Computed values

According to rev-vdW-DF2, the reaction Ru(cymene)(chd)* → Ru(cyclo[C(CH(CH2)(CH3))CHCHC(CH3)CHCH])(chd)* + H* on Ru(10-15) (chd: 1,3-cyclohexadiene, cymene: p-cymene) has a C-H distance in the transition state (breaking bond) of 1.56 Å, a magnitude of the transition state's imaginary frequency (rigid slab) of 891 cm-1, a net Bader charge on the adsorbate in the transition state of -0.89 e and a zero-point correction to the forward barrier of -0.15 eV.
According to HSE06 on r2SCAN geometries, a Zn atom (bonded to 4 O; to 3 O without the defect; 2.83 Å from the defect) at interstitial H (charge -1; as a hydroxyl; nearest metals Zn at 2.6 Å, Zn at 2.7 Å, Zn at 2.8 Å, In at 2.9 Å and In at 3.3 Å) in a-InGaZnO₄ obtained at a quenching rate of 270 K ps⁻¹ (remark: such values missed their lab check; a learned potential made the glass; metals trap two of the electrons, and in HSE06 such forms are almost never as stable as charge +1; includes a lasting rearrangement of the glass) has a quadrupole coupling C_Q of ⁶⁷Zn of -34.9 MHz.
At the ωB97M-V//ωB97X-D3(BJ) level, the gas-phase ion-pair formation e⁻ + InCl2Br → InCl2⁺ + Br⁻ + e⁻ (remark: not checked against measurements) shows a thermochemical threshold energy at 0 K of 7.99 eV.
According to r2SCAN+rVV10, a substrate-free Hf₀.₅Zr₀.₅O₂ film 6 cation layers thick, cut parallel to the (001) plane of the antipolar Pbca crystal (indices defined for lattice constants 10.0, 5.2, 5.1 Å, hafnium and zirconium occupying alternate planes, double-sided adsorption with 2 H₂O per side in a 53 Å² cell) (remark: not checked against measurements; sensitive to the arrangement of H) has a magnitude of the difference between its faces' vacuum levels of 0.00 eV and a change in ionisation energy from the bare film (from the bulk band edge, mean of both faces) of -0.86 eV.
According to LDA on r2SCAN+rVV10 geometries, the short-circuited W(110)/Pca2_1-Hf₀.₅Zr₀.₅O₂(001)/W(110) heterostructure (8 cation planes thick, ordered alloy, bcc W strained to fit the film, abrupt single-domain model, polarization counted from cubic fluorite, with 1/2 O removed for each outermost cation at its top interface, polarized toward the top interface) (remark: not checked against measurements; includes any change in the interface's reconstruction) has an energy change from the stoichiometric interface (relative to O2 at 0 K, uncorrected) of 4.97 eV per O removed.
At the LAK on r2SCAN geometries level, a Zn atom (neighbours O at 1.87, 1.88 and 1.92 Å; nearest metal Zn at 3.03 Å; 2.02 Å from the defect) at an O vacancy (charge +1; the missing O was bonded to 1 In, 1 Ga and 2 Zn; nearest metals Ga at 1.7 Å, Zn at 1.8 Å, Zn at 2.0 Å, In at 2.6 Å and Zn at 3.3 Å) in amorphous In-Ga-Zn oxide (In:Ga:Zn = 5:1:6) (remark: a learned potential made the glass; this form is never the stable one in HSE06) shows a net s spin on the atom (in its PAW sphere) of 0.001 electrons, a net p spin on the atom (in its PAW sphere) of 0.012 electrons and a net d spin on the atom (in its PAW sphere) of 0.013 electrons.
According to DD-PBE0, an interstitial H2O (molecular or as 2 OH) in a-In-Ga-Zn-O with In:Ga:Zn = 3:2:1 (at a site beside a void where it rests at charge 0 as two hydroxyls, with O bonded to Ga at 1.88 Å, In at 2.24 Å, and O bonded to Ga at 1.98 Å, In at 2.19 Å, In at 2.37 Å) (remark: a learned potential made the glass; not checked against measurements, and a related check on crystals missed; one site in one model) has an energy as two hydroxyls less that as the whole molecule of -0.84 eV.
According to transition-state theory on rev-vdW-DF2//r2SCAN+rVV10, the reaction [C2H5O]* + MoO2Cl2 → Cl* + [C2H5O]MoO2Cl at a full inhibitor layer of ethanol (bound by EtOH → C2H5O* + ½ H2; 5.4 per nm²) on bare (0001) face of cobalt (surface cell area 1.47 nm², p = 10 Pa) (remark: not checked against measurements; the separated products may be too high; with estimated vibrations) has a Arrhenius activation energy of desorption of the gaseous product (400 °C) of 1.09 eV and a log10 of the rate constant of desorption of the gaseous product in s⁻¹ (400 °C) of 10.3.